First-principles data

formula & symmetry & theory & result \\
\hline
Pb3Nb2HfO9 & P-3m1 & r²SCAN & volume 13.6 Å³/atom \\
Ag$_2$MnSnS$_4$ & I-4 & PBEsol+DMFT & largest lasting moment of a d shell in the paramagnet 4.693 μB; largest instantaneous moment of a d shell 4.727 μB \\